Formula & Symmetry & System & Method & Remark & Result & experiment \\
\hline
Ag2PdCl4 & Cmce & - & r²SCAN & - & ρ_calc 4.66 g/cc; E_hull (compound itself excluded from the hull) 2 meV atom⁻¹; cohesive energy (E_coh) 2.80 eV atom⁻¹ & - \\
marcasite-type ruthenium diphosphide & - & - & PBEsol, quasi-harmonic to first order & - & mean linear thermal expansivity at room temperature calculated with the PBEsol functional 4.8 ppm/K; DFT-PBEsol average linear TEC in the range 300–1000 K 5.6 ppm/K; Grüneisen γ (PBEsol, 300 K) 1.21 & - \\
Lu3As2Te & P-3m1 & - & phonons alone in r²SCAN, at 300 K & - & mean free path of conduction electrons at room temperature with the r2SCAN meta-GGA 15.7 nm & - \\
tetragonal Pt4RhRu2H & I4/mmm & - & r²SCAN & - & calculated band gap Eg 0.00 eV & - \\
Sr2Ni5Si3 & R-3m & - & r²SCAN+rVV10 & - & net spin moment 0.00 μB per atom & - \\
CaAg2HgCl6 & R-3 & temperature: 300 & PET-OMAD, anharmonic (SCPH), static frequency at 300 K (on a structure that the potential relaxed and DFT didn't) & - & static frequency of the lowest Γ-point optical phonon at room temperature from SCPH with a machine-learned potential 27 1/cm & - \\
MgBeSi & P63/mmc & - & r²SCAN & - & ρ_calc 2.20 g/cc; cohesive energy (E_coh) 3.39 eV atom⁻¹; electronic density of states at the Fermi level N(EF) 0.127 per eV per atom & - \\
orthorhombic Nb2LuHoC4 & Imma & - & r²SCAN & - & volume per atom 12.8 Å³/atom & - \\
rhombohedral silver bismuth telluride & R-3m & temperature: 300 & a constant relaxation time in r²SCAN with spin-orbit coupling & - & undoped Seebeck coefficient at room temperature 10 μV/K & - \\
monoclinic gallium(III) sulfide & C2 & - & HSE06 & - & calculated band gap Eg 2.92 eV & Ga2S3 (Cc): band gap 2.8 eV \\
orthorhombic osmium disulfide & Pnnm & - & r²SCAN & - & ρ_calc 9.06 g/cc; E_hull (compound itself excluded from the hull) 27 meV atom⁻¹; cohesive energy (E_coh) 5.15 eV atom⁻¹ & OsS2 (Pa-3): cohesive energy 5.11 eV per atom (heats of formation); OsS2 (cubic, Pa-3): density 9.47 g/cm³ \\
SrPt5 & P6/mmm & - & r²SCAN & - & ρ_calc 15.75 g/cc; E_hull (compound itself excluded from the hull) -47 meV atom⁻¹; cohesive energy (E_coh) 5.63 eV atom⁻¹; electronic density of states at the Fermi level N(EF) 0.50 per eV per atom & density 16.14 g/cm³ (Cu5Ca type) \\
cubic calcium monophosphide & Fm-3m & - & GGA-PBEsol & - & volume per atom 23.9 Å³/atom & - \\
cubic ordered SrSn0.5Si0.5O3 & Fm-3m & - & HSE06 & - & net spin moment 0.00 μB per atom & - \\
monoclinic bismuth tantalate & C2/c & - & a calculation of effective masses (r²SCAN on HSE06's structure, without spin-orbit coupling) & - & smallest principal effective mass of holes 0.569 mₑ; maximum eigenvalue of the hole effective-mass tensor 2.334 mₑ; splitting between the top two valence bands at the VBM 0.76 eV & - \\
triclinic AlZnBaI7 & P1 & - & r²SCAN+rVV10 & - & volume per atom 42.9 Å³/atom & - \\
orthorhombic Cd2Rb & Imma & - & r²SCAN & - & ρ_calc 5.09 g/cc; E_hull (compound itself excluded from the hull) 35 meV atom⁻¹; cohesive energy (E_coh) 1.01 eV atom⁻¹; electronic density of states at the Fermi level N(EF) 0.60 per eV per atom & - \\
CsCl-type indium monotelluride & - & - & r²SCAN+rVV10 & - & hyperbolic window width ΔE 0.00 eV; C* (CIE L*C*h) 29; CIE L* 67; colour coordinate a* 21; b* color value (+ yellow, − blue) -20; minimum plasma energy over polarizations 6.51 eV & - \\
cubic lithium scandate & Fd-3m & - & r²SCAN & - & calculated minimum vertical gap between the valence and conduction bands 4.22 eV & - \\
tetragonal PtBaGe3 & I4mm & - & phonons alone in PBEsol, at 300 K & - & electron mean free path λ (300 K) 10.1 nm & - \\
BaHgCl2F & I4/mmm & - & r²SCAN+rVV10 & - & ρ_calc 5.87 g/cc; E_hull (compound itself excluded from the hull) 48 meV atom⁻¹; cohesive energy (E_coh) 3.77 eV atom⁻¹ & - \\
cubic AuTi3N & Pm-3m & - & GGA-PBEsol & the magnetic order is undecided & net spin moment 0.10 μB per atom & - \\
BiNbSe2 & P-6m2 & - & r²SCAN+rVV10 & - & minimum plasma energy over polarizations 3.11 eV; total solar absorptance of a smooth, flat surface 44 %; −ε1/ε2 at 633 nm 0.00; R(633 nm) 38 % & - \\
trigonal AlZnCl4 & P-3 & - & r²SCAN & - & frequency of the highest optical mode at q = 0 neglecting LO–TO splitting 548 1/cm; phonon frequency ω of the strongest Raman-active mode with 120 < ω < 400 cm⁻¹ 198 1/cm; dS/dΩ of the strongest Raman line within 120–400 cm⁻¹ 67.0 10⁻⁹ per cm and steradian; total Raman dS/dΩ (non-LO modes, 120–400 cm⁻¹) 128.7 10⁻⁹ per cm and steradian; peak area of the strongest Raman mode in the 120–400 cm⁻¹ region normalized to the area of the entire spectrum 20 % & - \\